Calculations on LiNbO3-type NiTiO<sub>3</sub> with r²SCAN+U yield an energy of the lowest non-altermagnetic order relative to the lowest altermagnetic order of 2.5 meV per magnetic atom. Calculations on BaMg2TeO6 (P-31c) with r2SCAN yield a calculated smallest valence-to-conduction band separation at the same k-point of 4.40 eV.